r2SCAN+D3(BJ)-ATM run on 3R-molybdenum disulphide (space group R3m), nanosheet, 2 layers (remark: doubtful) finished: electron affinity (EA) = 4.39 eV; vs experiment: MoS2 (P63/mmc): electron affinity 4 eV
DFT (PBEsol) run on TiZr2HfN4 (space group P2/m), W substitutional on Zr (W(Zr)) (site 2 of 2), under +1.2% of biaxial strain in the (001) plane ({0001} on the underlying hexagonal axes), 25% W finished: lattice parameter a = 5.372 Å, cell parameter along the b axis = 3.195 Å, unit cell dimension c = 5.515 Å, ⟨dNN⟩ (dopant site, 6-fold coordination) = 2.259 Å, change in average atomic volume = -1.192 %
DFT (r2SCAN) run on MoHfN2 (space group P-6m2), (11-20) face, 4.4 Å film finished: electron work function = 3.90 eV
rev-vdW-DF2 run on Pt2YSi2 (space group P4/nmm), (1 0 0) face, 6.3 Å film finished: electron work function = 4.61 eV